Computed values

According to TASK, V(O)[0] (5-fold site) in Sr2ScRuO6 (C2/m) (cell size N_atoms = 30) (remark: not the ground state) has a total magnetization of the cell of 9 Bohr magnetons and a largest atomic spin magnetic moment of 2.499 Bohr magnetons.
According to SG4, Ge(Mg)[0] in Mg3CuAl3Ge2 (P31m) (cell size N_atoms = 27) has a DOS near EF (about ±0.4 eV) of 0.275 states/eV per atom.
According to r2SCAN, In4Al4N2As3P3 (Cm) has an energy relative to the composition-weighted average of In2Al2NAs3 and In2Al2NP3 in their Amm2 forms of 6.917 meV/atom.
At the HSE06 level, LaScV2O8 (I-4m2) shows a Debye characteristic temperature from elastic data of 450.2 K.
At the r2SCAN level, NbW3 (Fm-3m) shows a formation energy from the elements of -0.06 eV atom⁻¹.
According to HSE06+D3(BJ), V(Ti)[0] in TiPtS3Se (Cm) (cell size N_atoms = 36) has a calculated width of the largest electronic gap close to EF of 0.599 eV and a calculated ε(lowest unoccupied) − ε(highest occupied) of 0.474 eV.
According to M06, Rb2TlAs (Amm2) has a calculated band-gap energy of 1.19 eV.
At the HSE06 level, the IrCo2Pt(100) surface (P4/nmm) (film 7.4 angstroms in thickness) shows a calculated band-gap energy of 0.00 eV.
At the HISS level, Ag substituting for Pb in a sheet of PbI2 (1 in 12) shows an electron affinity χ of 6.62 eV.
At the r2SCAN level, MgCd2Te3 (P21) shows a lattice constant a of 4.618 Å, a b of 7.552 Å and a c-axis lattice parameter of 12.19 Å.
At the r2SCAN level, the (100) surface of LaPdSb2 (P4/nmm) (8.9 Å film) shows an E_vac − EF of 3.83 eV.
According to r2SCAN, the Hf3Mn2Fe(101) surface (P4/mmm) (film 11.8 angstroms in thickness) (remark: doubtful: it includes the strain energy of another functional's geometry) has a γ_surf of 1.95 J m⁻².
According to PBEsol, CsLiTlBi (R3m) has a Debye characteristic temperature from elastic data of 119.7 K.
At the WC level, Ni(N) in pyrite-type GeN2 (Pa-3) (substitution level 1/16) (remark: doubtful) shows a calculated width of the largest electronic gap close to EF of 0.376 eV.
According to HSE06, the ordered GaP0.5Sb0.5(010) surface (Cm) (film 8.2 angstroms in thickness) has an ionization potential of 5.30 eV.
According to PBEsol, Sn substituting for Au in Au3Cu (Pm-3m) (1 in 24) has a ΔE_sub of -0.05 eV.
At the HSE06 level, the (11-20) surface of LiUO3 (R3c) (5.4 Å film) shows an electron affinity χ of 2.34 eV.
According to PBEsol, Fe(Ni) in trinickel silicide (Ni3Si) (P6_3/mmc) (substitution level 1/18) has a DOS near EF (about ±0.4 eV) of 0.807 states/eV per atom, a spin polarisation near the Fermi level of -12.57 %, a total magnetization of the cell of 2.617 Bohr magnetons and a largest atomic spin magnetic moment of 1.950 Bohr magnetons.
At the SevenNet-0 (machine-learned potential) level, Ru2CoNi2Al3 (R3m) shows a C44 of 36.90 GPa, a VRH Poisson's ratio of 0.396, a polycrystalline longitudinal elastic wave velocity vl of 5.796 km s⁻¹, a shear sound speed (polycrystalline) of 2.408 km s⁻¹ and a Debye characteristic temperature from elastic data of 349.3 K.
According to PBEsol, Ag2PdF4 (P2_1/c) has a mean atomic volume of 14.1 Å3/atom.
According to HISS+SOC, the BaRhPtIn2(100) surface (P4/nmm) (film 4.6 angstroms in thickness) has a calculated band-gap energy of 0.00 eV.
At the TM level, the Sc3PTe(010) surface (P2_1/m) (film 3.9 angstroms in thickness) shows a DOS near EF (about ±0.2 eV) of 1.005 states/eV per atom.
At the HSE06 level, the Ir2PdSi2(100) surface (P4/mbm) (film 7.0 angstroms in thickness) shows an E_vac − EF of 4.98 eV.
At the r2SCAN level, the Fe2Co3Pt4(001) surface (C2/m) (film 22.5 angstroms in thickness) shows a γ_surf of 2.25 J m⁻².